Computed values

Ge in Fd-3m, cleavage through a sheet of interstitial H in the (111) plane, 7.16 H per nm² or 1 per primitive cell of the plane, neutral cell, cut between atomic planes 2.46 Å apart; r2SCAN (remark: the electronic state may change as the cut opens; the guests' form in the crystal is probably only metastable; on a k-mesh that may miss the band edges); theoretical band-gap energy at an unrelaxed cleavage opening of 0.25 Å: 0.00 eV; theoretical band-gap energy at an unrelaxed cleavage opening of 0.33 Å: 0.00 eV; theoretical band-gap energy at an unrelaxed cleavage opening of 0.45 Å: 0.00 eV; theoretical band-gap energy at an unrelaxed cleavage opening of 0.65 Å: 0.00 eV; theoretical band-gap energy at an unrelaxed cleavage opening of 0.9 Å: 0.00 eV; theoretical band-gap energy at an unrelaxed cleavage opening of 1.4 Å: 0.00 eV
gaseous MgClBr, name: bromochloromagnesium; B2GP-PLYP-D3(BJ)//ωB97X-D3(BJ); vertical ionization energy: 10.92 eV
clean Cu(111) surface, N atom (bonded to 2 C and Si, and to Cu of the surface) of intact adsorbed SiMe3(NMe2), surface coverage 1.14 nm⁻²; RPBE ΔSCF on r2SCAN+rVV10 geometries (remark: not checked against measurements; the hole is probably overscreened in this small cell); N 1s core-level shift vs. N bound to 2 C and Si in gas-phase DMATMS after adding the work function of the adsorbate-free surface: -0.05 eV
half-Heusler MgPtSb in F-43m; r2SCAN + Boltzmann transport with electron-phonon scattering (remark: this method missed its lab check); intrinsic (phonon-limited) resistivity ρ at 295 K: 11.6 μΩ·cm; carrier mean free path of the electrons at 295 K, as the ρλ product over the electron-phonon resistivity: 9.90 nm